Computed values

double perovskite Ca$_{2}$ZnWO$_{6}$ by DD-r²SCANH with spin-orbit coupling => excess of the least direct gap over the band gap by DD-r2SCANH 0.02 eV
calcium orthoplumbate (Ca$_{2}$PbO$_{4}$) [Pbam] by DD-r²SCANH with spin-orbit coupling => excess of the least direct gap over the band gap by DD-r2SCANH 0.28 eV
Li2ZnI4 [I-4] by DD-r²SCANH with spin-orbit coupling => excess of the least direct gap over the band gap by DD-r2SCANH 0.00 eV
hafnium orthosilicate (HfSiO$_{4}$) [I4$_{1}$/amd] by DD-r²SCANH with spin-orbit coupling => excess of the least direct gap over the band gap by DD-r2SCANH 0.39 eV
lithium aluminum ditelluride (LiAlTe$_{2}$) [Cc] by DD-r²SCANH with spin-orbit coupling => excess of the least direct gap over the band gap by DD-r2SCANH 0.05 eV
LuSF [R-3m] by DD-r²SCANH with spin-orbit coupling => excess of the least direct gap over the band gap by DD-r2SCANH 1.02 eV
tetragonal CsAuCl$_{3}$ perovskite [I4/mmm] by DD-r²SCANH with spin-orbit coupling => excess of the least direct gap over the band gap by DD-r2SCANH 0.02 eV
cadmium(II) telluride (CdTe) by DD-r²SCANH with spin-orbit coupling => excess of the least direct gap over the band gap by DD-r2SCANH 0.00 eV
Y(OH)F$_{2}$·H$_{2}$O [Pnma] by DD-r²SCANH with spin-orbit coupling => excess of the least direct gap over the band gap by DD-r2SCANH 0.02 eV
alpha-sodium metaaluminate [R$\bar{3}$m] by DD-r²SCANH => excess of the least direct gap over the band gap by DD-r2SCANH 0.00 eV
cubic double perovskite Ba$_{2}$LuBiO$_{6}$ by DD-r²SCANH with spin-orbit coupling => excess of the least direct gap over the band gap by DD-r2SCANH 0.16 eV
barium cadmium tantalate (Ba$_{3}$CdTa$_{2}$O$_{9}$) [P$\bar{3}$m1] by DD-r²SCANH with spin-orbit coupling => excess of the least direct gap over the band gap by DD-r2SCANH 0.14 eV
Sr$_{2}$Lu$_{6}$O$_{11}$ [C2/m] by DD-r²SCANH with spin-orbit coupling => excess of the least direct gap over the band gap by DD-r2SCANH 0.03 eV
Rb$_{2}$Ba(O$_{2}$)$_{2}$ [I$\bar{4}$2d] by DD-r²SCANH with spin-orbit coupling => excess of the least direct gap over the band gap by DD-r2SCANH 0.14 eV
barium copper sulfide fluoride (BaCuSF) [P4/nmm] by DD-r²SCANH with spin-orbit coupling => excess of the least direct gap over the band gap by DD-r2SCANH 0.00 eV
ordered Cs$_{0.5}$Li$_{0.5}$Au [Pmmn] by DD-r²SCANH with spin-orbit coupling => excess of the least direct gap over the band gap by DD-r2SCANH 0.36 eV
LiBeCl$_{3}$ [C222$_{1}$] by DD-r²SCANH => excess of the least direct gap over the band gap by DD-r2SCANH 0.09 eV
TiSiP$_{2}$N$_{6}$ [C2/c] by DD-r²SCANH => excess of the least direct gap over the band gap by DD-r2SCANH 0.00 eV
KIOF4 [P1] by DD-r²SCANH with spin-orbit coupling => excess of the least direct gap over the band gap by DD-r2SCANH 0.21 eV
caesium germanium iodide (CsGeI$_{3}$) [R3m] by DD-r²SCANH with spin-orbit coupling => excess of the least direct gap over the band gap by DD-r2SCANH 0.00 eV
Li5AgS3 [Imm2] by DD-r²SCANH with spin-orbit coupling => excess of the least direct gap over the band gap by DD-r2SCANH 0.00 eV
BaSrBiSbO$_{6}$ [F$\bar{4}$3m] by DD-r²SCANH with spin-orbit coupling => excess of the least direct gap over the band gap by DD-r2SCANH 1.32 eV
Ba$_{2}$SbCl [R$\bar{3}$m] by DD-r²SCANH with spin-orbit coupling => excess of the least direct gap over the band gap by DD-r2SCANH 0.21 eV
Te$_{2}$S$_{7}$ [C2] by DD-r²SCANH with spin-orbit coupling => excess of the least direct gap over the band gap by DD-r2SCANH 0.26 eV
high-temperature cubic barium sulphate by DD-r²SCANH with spin-orbit coupling => excess of the least direct gap over the band gap by DD-r2SCANH 0.00 eV
dilithium molybdate (Li$_{2}$MoO$_{4}$) [I$\bar{4}$2d] by DD-r²SCANH with spin-orbit coupling => excess of the least direct gap over the band gap by DD-r2SCANH 0.01 eV
K$_{2}$HgO$_{2}$ [I4/mmm] by DD-r²SCANH with spin-orbit coupling => excess of the least direct gap over the band gap by DD-r2SCANH 0.33 eV
SrAuF [P4/nmm] by DD-r²SCANH with spin-orbit coupling => excess of the least direct gap over the band gap by DD-r2SCANH 0.03 eV
Y$_{3}$Zn$_{3}$N$_{5}$ [R3m] by DD-r²SCANH with spin-orbit coupling => excess of the least direct gap over the band gap by DD-r2SCANH 0.66 eV
Rb$_{3}$AuC$_{4}$ [I4/mmm] by DD-r²SCANH with spin-orbit coupling => excess of the least direct gap over the band gap by DD-r2SCANH 0.19 eV
CdAlSbTe [R3m] by DD-r²SCANH with spin-orbit coupling => excess of the least direct gap over the band gap by DD-r2SCANH 0.00 eV
BaCu$_{2}$ThSe$_{4}$ [Cm] by DD-r²SCANH with spin-orbit coupling => excess of the least direct gap over the band gap by DD-r2SCANH 0.14 eV